DFT results

crystal; space group; method; mean distance from Ti to its 14 nearest neighbours [Å]; mean distance from Hf to its 14 nearest neighbours [Å]
Hf₃Ti₃Mo₂Ga₄; C2/m; DFT (r2SCAN); 2.994; 2.995